We ran r2SCAN+rVV10 on the reaction O(surface) + F2(g) → 2 F(surface) + 1/2 O2(g) on initially clean α-Al2O3(1-102) slab in which 4.1 oxygen atoms per nm² have each been exchanged for 2 F (in-plane supercell area: 1.22 nm2) (remark: not checked against measurements; a rebuilt layer, which a real surface needn't reach) and found that its average ΔE of reaction over the coverage range from zero to the present coverage is -5.45 eV.

We ran RPBE//r2SCAN+rVV10 on the reaction F(g) → F(surface) on initially bare Nb(110), after adsorbing 13.0 F per nm² (0.92 nm² cell) (remark: r2SCAN+rVV10 missed its lab check) and found that its average ΔE of reaction over the coverage range from zero to the present coverage is -5.33 eV.